Task: estimate the PBEsol on HSE06 geometries result for the Ge(Ga)-V(N) complex in GaN (charge +1, spin 1/2, about C3v symmetry, nucleus: Ge with 3 N at 1.92 Å, part of the defect and with the most spin) (remark: the isotropic part lacks core polarization).
Answer: isotropic hyperfine coupling A_iso of the ⁷³Ge nucleus -399 MHz and b(⁷³Ge) (hyperfine tensor with A∥ = a + 2b) -11.7 MHz

Task: estimate the r2SCAN meta-GGA result for Ge-doped BAs (F-43m, 6.25% of B sites substituted, 2.3×10²¹ cm⁻³) (periodic array of neutral dopants, at the undoped r2SCAN lattice) (remark: not checked against measurements).
Answer: SOC-induced change in EF − E_CBM (undoped host, rigid-band approximation, same electron concentration) 0.000 eV

Q: What does HSE06 on r2SCAN geometries give for a Zn atom (bonded to 4 O at 1.88 to 2.00 Å) in amorphous In-Ga-Zn oxide (In:Ga:Zn = 4:1:1) (defect-free, quenched sample 5) (remark: such values missed their lab check; a learned potential made the glass)?
A: The ⁶⁷Zn quadrupolar coupling constant C_Q is -20.9 MHz.

Task: estimate the r2SCAN meta-GGA result for an In atom (bonded to 5 O; 2.72 Å from the defect) at an O vacancy holding two H (charge +2; as one H on metal and a hydroxyl; the missing O was bonded to 3 Ga; nearest metals Ga at 1.9 Å, Ga at 2.2 Å, Ga at 2.3 Å, In at 3.5 Å and Ga at 3.7 Å) in amorphous ternary oxide containing indium and gallium in a mole ratio of 1 to 5 (remark: such values missed their lab check, which had only other elements; a learned potential made the glass).
Answer: ¹¹⁵In nuclear quadrupole coupling constant (C_Q) 247 MHz and asymmetry parameter of the nuclear quadrupole interaction 0.12

Q: What does rev-vdW-DF2 give for SiCl₄/NbSi₂(101̄2) (Si-terminated, Si precoverage 13.7 nm⁻²) (1.53 nm² cell) (remark: the layer has a lower arrangement that the search missed)?
A: The longest Cl-Si bond length in the adsorbate is 2.04 Å.

Q: What does DD-PBE0 on HSE06 geometries give for Sc(Hf) in tetragonal HfSiO₄ [I4₁/amd] (charge +1, spin 1, about C1 symmetry, nucleus: Sc with 8 O at 2.05 to 2.77 Å, part of the defect, 2.29 Å from the atom with the most spin) (remark: a lower, rearranged state exists)?
A: The Voronoi atomic spin population ρ is -0.007 electrons.

Q: What does r2SCAN meta-GGA give for the W_Mo-C_i pair in cubic Mo [Im3̄m] (108-site supercell, 4.84 Å apart, sharing 1 host neighbour, C beside 6 Mo)?
A: The change in total relaxation volume on association of the two defects is 0.0 Å3, the largest displacement among the host lattice atoms is 0.37 Å, the W Bader charge is -0.13 e, the d_min(W-Mo) is 2.69 Å, the distance of the tungsten atom from its nominal lattice position is 0.11 Å and the C Bader charge is -1.49 e.

Task: estimate the binary-encounter-Bethe (BEB) theory on G0W0 levels//ωB97X-D3(BJ) result for gaseous SnMe2I (name: iododimethyltin) (remark: not checked against measurements).
Answer: incident electron energy at maximum ionization cross section 58 eV